First-principles data

Calculations on Y3RuZn2 in P4/mmm with SevenNet-0 (machine-learned potential) yield a lowest optical phonon at the zone centre (negative if imaginary) of 60.73 cm⁻¹. Calculations on rhombohedral In3Al2Sb3As2 in R3m (at 1.5 GPa) with r2SCAN+SOC yield a density of states within about 0.2 eV of the Fermi level of 0.015 states/eV per atom.